Computed values

KLaTi2O6 [P4/mmm], chlorine-on-oxygen substitution (ClO) (site 3 of 3), 8.33% Cl; PBE0; calculated gap between filled and empty levels 0.000 eV
ordered Sn0.5Ge0.25Si0.25 [R3m]; GGA-PBE; calculated gap between filled and empty levels 0.000 eV